Simulation summary

LaMoO3 (Pnma) (temperature: 300, mass of: La, mass: 88.9) was studied in Boltzmann equation in r2SCAN+U, with La's mass set to 88.9 (remark: without scattering by spins), where its lattice thermal conductivity along the b axis at 300 K (BTE, r2SCAN+U) with the atomic mass of one element modified equals 5.38 W m-1 K-1 and its r²SCAN+U Boltzmann transport lattice thermal conductivity κ_lat along c at 300 K with one element assigned a different mass equals 5.79 W m-1 K-1.
FeMg30O32V (P4/mmm) (temperature: 300, mass of: V, mass: 92.9) was studied in Boltzmann equation in r2SCAN+U, with V's mass set to 92.9 (remark: without scattering by spins), where its lattice thermal conductivity along the b axis at 300 K (BTE, r2SCAN+U) with the atomic mass of one element modified equals 26.66 W m-1 K-1 and its r²SCAN+U Boltzmann transport lattice thermal conductivity κ_lat along c at 300 K with one element assigned a different mass equals 26.10 W m-1 K-1.
Within Boltzmann equation in r2SCAN+U, with Ni's mass set to 184, Ni2Mn3O8 (C2/m) (temperature: 300, mass of: Ni, mass: 184.0) (remark: without scattering by spins) is found to have a lattice thermal conductivity along the b axis at 300 K (BTE, r2SCAN+U) with the atomic mass of one element modified of 21.00 W m-1 K-1 and a r²SCAN+U Boltzmann transport lattice thermal conductivity κ_lat along c at 300 K with one element assigned a different mass of 23.44 W m-1 K-1.
Ag2CrO2 (P-3m1) (temperature: 300, mass of: Ag, mass: 27.0) was studied in Boltzmann equation in r2SCAN+U, with Ag's mass set to 27 (remark: without scattering by electrons or spins; metallic, and in good metals electrons carry most of the heat; the lattice part leaves out scattering by electrons, so may be too high), where its lattice thermal conductivity along the b axis at 300 K (BTE, r2SCAN+U) with the atomic mass of one element modified equals 18.16 W m-1 K-1 and its r²SCAN+U Boltzmann transport lattice thermal conductivity κ_lat along c at 300 K with one element assigned a different mass equals 5.22 W m-1 K-1.
Within Boltzmann equation in r2SCAN+U, with P's mass set to 74.9, antipovite (Cu5O10P2) (temperature: 300, mass of: P, mass: 74.9) (remark: without scattering by spins) is found to have a lattice thermal conductivity along the b axis at 300 K (BTE, r2SCAN+U) with the atomic mass of one element modified of 1.80 W m-1 K-1 and a r²SCAN+U Boltzmann transport lattice thermal conductivity κ_lat along c at 300 K with one element assigned a different mass of 1.63 W m-1 K-1.
CaCu6O8 (Fm-3m) (temperature: 300, mass of: Ca, mass: 157.2) was studied in Boltzmann equation in r2SCAN+U, with Ca's mass set to 157.2 (remark: without scattering by electrons or spins; metallic, and in good metals electrons carry most of the heat; the lattice part leaves out scattering by electrons, so may be too high), where its lattice thermal conductivity along the b axis at 300 K (BTE, r2SCAN+U) with the atomic mass of one element modified equals 18.46 W m-1 K-1 and its r²SCAN+U Boltzmann transport lattice thermal conductivity κ_lat along c at 300 K with one element assigned a different mass equals 18.46 W m-1 K-1.
Within Boltzmann equation in r2SCAN+U, with Li's mass set to 59, Li2NiO2 (P-3m1) (temperature: 300, grain: 50, mass of: Li, mass: 59.0) (remark: without scattering by spins) is found to have a lattice thermal conductivity along the b axis at 300 K (BTE, r2SCAN+U) with the atomic mass of one element modified of 10.97 W m-1 K-1, a r²SCAN+U Boltzmann transport lattice thermal conductivity κ_lat along c at 300 K with one element assigned a different mass of 9.96 W m-1 K-1 and a r2SCAN+U mean phonon thermal conductivity κ_ph from the Boltzmann transport equation for 50 nm grains at 300 K with the mass of one atomic species altered of 6.24 W m-1 K-1.
BaCu(SeO3)2 (C2/c) (temperature: 300, mass of: Ba, mass: 87.6) was studied in Boltzmann equation in r2SCAN+U, with Ba's mass set to 87.6 (remark: without scattering by spins), where its lattice thermal conductivity along the b axis at 300 K (BTE, r2SCAN+U) with the atomic mass of one element modified equals 1.98 W m-1 K-1 and its r²SCAN+U Boltzmann transport lattice thermal conductivity κ_lat along c at 300 K with one element assigned a different mass equals 1.62 W m-1 K-1.
nickel selenate (Cmcm) (temperature: 300, mass of: Se, mass: 32.1) was studied in Boltzmann equation in r2SCAN+U, with Se's mass set to 32.1 (remark: without scattering by spins), where its lattice thermal conductivity along the b axis at 300 K (BTE, r2SCAN+U) with the atomic mass of one element modified equals 9.96 W m-1 K-1 and its r²SCAN+U Boltzmann transport lattice thermal conductivity κ_lat along c at 300 K with one element assigned a different mass equals 9.22 W m-1 K-1.
gamma-copper pyrovanadate (temperature: 300, grain: 50, mass of: V, mass: 180.9) was studied in Boltzmann equation in r2SCAN+U, with V's mass set to 180.9 (remark: without scattering by spins), where its lattice thermal conductivity along the b axis at 300 K (BTE, r2SCAN+U) with the atomic mass of one element modified equals 2.03 W m-1 K-1, its r²SCAN+U Boltzmann transport lattice thermal conductivity κ_lat along c at 300 K with one element assigned a different mass equals 2.08 W m-1 K-1 and its r2SCAN+U mean phonon thermal conductivity κ_ph from the Boltzmann transport equation for 50 nm grains at 300 K with the mass of one atomic species altered equals 1.68 W m-1 K-1.
Mg4O5V (I4/m) (temperature: 300, grain: 50, mass of: V, mass: 24.3) was studied in Boltzmann equation in r2SCAN+U, with V's mass set to 24.3 (remark: without scattering by spins), where its lattice thermal conductivity along the b axis at 300 K (BTE, r2SCAN+U) with the atomic mass of one element modified equals 39.18 W m-1 K-1, its r²SCAN+U Boltzmann transport lattice thermal conductivity κ_lat along c at 300 K with one element assigned a different mass equals 37.88 W m-1 K-1 and its r2SCAN+U mean phonon thermal conductivity κ_ph from the Boltzmann transport equation for 50 nm grains at 300 K with the mass of one atomic species altered equals 18.09 W m-1 K-1.
Ba2NiWO6 (Fm-3m) (temperature: 300, grain: 20, mass of: Ba, mass: 40.0) was studied in Boltzmann equation in r2SCAN+U, with Ba's mass set to 40 (remark: without scattering by spins), where its lattice thermal conductivity along the b axis at 300 K (BTE, r2SCAN+U) with the atomic mass of one element modified equals 7.37 W m-1 K-1, its r²SCAN+U Boltzmann transport lattice thermal conductivity κ_lat along c at 300 K with one element assigned a different mass equals 7.37 W m-1 K-1 and its r2SCAN+U mean phonon thermal conductivity κ_ph from the Boltzmann transport equation for 20 nm grains at 300 K with the mass of one atomic species altered equals 3.74 W m-1 K-1.
Within Boltzmann equation in r2SCAN+U, with Fe's mass set to 300, CrFeMgO4 (Imma) (temperature: 300, mass of: Fe, mass: 300.0) (remark: without scattering by spins) is found to have a lattice thermal conductivity along the b axis at 300 K (BTE, r2SCAN+U) with the atomic mass of one element modified of 21.36 W m-1 K-1 and a r²SCAN+U Boltzmann transport lattice thermal conductivity κ_lat along c at 300 K with one element assigned a different mass of 19.14 W m-1 K-1.
Mg2Ni2O9Ta2 (P-3c1) (temperature: 300, grain: 50, mass of: Ta, mass: 41.5) was studied in Boltzmann equation in r2SCAN+U, with Ta's mass set to 41.5 (remark: without scattering by spins), where its lattice thermal conductivity along the b axis at 300 K (BTE, r2SCAN+U) with the atomic mass of one element modified equals 8.30 W m-1 K-1, its r²SCAN+U Boltzmann transport lattice thermal conductivity κ_lat along c at 300 K with one element assigned a different mass equals 8.20 W m-1 K-1 and its r2SCAN+U mean phonon thermal conductivity κ_ph from the Boltzmann transport equation for 50 nm grains at 300 K with the mass of one atomic species altered equals 4.45 W m-1 K-1.
Within Boltzmann equation in r2SCAN+U, with Bi's mass set to 55, BiMnVO5 (P-1) (temperature: 300, mass of: Bi, mass: 55.0) (remark: without scattering by spins) is found to have a lattice thermal conductivity along the b axis at 300 K (BTE, r2SCAN+U) with the atomic mass of one element modified of 3.42 W m-1 K-1 and a r²SCAN+U Boltzmann transport lattice thermal conductivity κ_lat along c at 300 K with one element assigned a different mass of 3.89 W m-1 K-1.
CsF6MgV (Imma) (temperature: 300, mass of: Mg, mass: 50.9) was studied in Boltzmann equation in r2SCAN+U, with Mg's mass set to 50.9 (remark: without scattering by spins), where its lattice thermal conductivity along the b axis at 300 K (BTE, r2SCAN+U) with the atomic mass of one element modified equals 1.56 W m-1 K-1 and its r²SCAN+U Boltzmann transport lattice thermal conductivity κ_lat along c at 300 K with one element assigned a different mass equals 1.43 W m-1 K-1.
Within Boltzmann equation in r2SCAN+U, with Ca's mass set to 137, CaVO2 (R-3m) (temperature: 300, mass of: Ca, mass: 137.0) (remark: without scattering by spins) is found to have a lattice thermal conductivity along the b axis at 300 K (BTE, r2SCAN+U) with the atomic mass of one element modified of 19.90 W m-1 K-1 and a r²SCAN+U Boltzmann transport lattice thermal conductivity κ_lat along c at 300 K with one element assigned a different mass of 16.13 W m-1 K-1.
inverse spinel nickel ferrite (Imma) (temperature: 300, mass of: Ni, mass: 184.0) was studied in Boltzmann equation in r2SCAN+U, with Ni's mass set to 184 (remark: without scattering by spins), where its lattice thermal conductivity along the b axis at 300 K (BTE, r2SCAN+U) with the atomic mass of one element modified equals 21.60 W m-1 K-1 and its r²SCAN+U Boltzmann transport lattice thermal conductivity κ_lat along c at 300 K with one element assigned a different mass equals 20.06 W m-1 K-1.
Within Boltzmann equation in r2SCAN+U, with Ta's mass set to 92.9, Mg2FeTa2O8 (C2/c) (temperature: 300, mass of: Ta, mass: 92.9) (remark: without scattering by spins) is found to have a lattice thermal conductivity along the b axis at 300 K (BTE, r2SCAN+U) with the atomic mass of one element modified of 4.95 W m-1 K-1 and a r²SCAN+U Boltzmann transport lattice thermal conductivity κ_lat along c at 300 K with one element assigned a different mass of 6.04 W m-1 K-1.
Within Boltzmann equation in r2SCAN+U, with Mo's mass set to 27, AlMoO3 (P21/m) (temperature: 300, mass of: Mo, mass: 27.0) (remark: without scattering by spins) is found to have a lattice thermal conductivity along the b axis at 300 K (BTE, r2SCAN+U) with the atomic mass of one element modified of 56.77 W m-1 K-1 and a r²SCAN+U Boltzmann transport lattice thermal conductivity κ_lat along c at 300 K with one element assigned a different mass of 20.41 W m-1 K-1.
Within Boltzmann equation in r2SCAN+U, with Bi's mass set to 65, AsBiNiO5 (P-1) (temperature: 300, mass of: Bi, mass: 65.0) (remark: without scattering by spins) is found to have a lattice thermal conductivity along the b axis at 300 K (BTE, r2SCAN+U) with the atomic mass of one element modified of 5.31 W m-1 K-1 and a r²SCAN+U Boltzmann transport lattice thermal conductivity κ_lat along c at 300 K with one element assigned a different mass of 5.68 W m-1 K-1.
manganese gallate (Fd-3m) (temperature: 300, mass of: Ga, mass: 52.0) was studied in Boltzmann equation in r2SCAN+U, with Ga's mass set to 52 (remark: without scattering by spins), where its lattice thermal conductivity along the b axis at 300 K (BTE, r2SCAN+U) with the atomic mass of one element modified equals 15.86 W m-1 K-1 and its r²SCAN+U Boltzmann transport lattice thermal conductivity κ_lat along c at 300 K with one element assigned a different mass equals 15.86 W m-1 K-1.
F6Li2V (P42/mnm) (temperature: 300, mass of: Li, mass: 100.0) was studied in Boltzmann equation in r2SCAN+U, with Li's mass set to 100 (remark: without scattering by spins), where its lattice thermal conductivity along the b axis at 300 K (BTE, r2SCAN+U) with the atomic mass of one element modified equals 1.56 W m-1 K-1 and its r²SCAN+U Boltzmann transport lattice thermal conductivity κ_lat along c at 300 K with one element assigned a different mass equals 1.28 W m-1 K-1.
delafossite cuprous chromite (temperature: 300, mass of: O, mass: 27.0) was studied in Boltzmann equation in r2SCAN+U, with O's mass set to 27 (remark: without scattering by spins), where its lattice thermal conductivity along the b axis at 300 K (BTE, r2SCAN+U) with the atomic mass of one element modified equals 54.66 W m-1 K-1 and its r²SCAN+U Boltzmann transport lattice thermal conductivity κ_lat along c at 300 K with one element assigned a different mass equals 56.17 W m-1 K-1.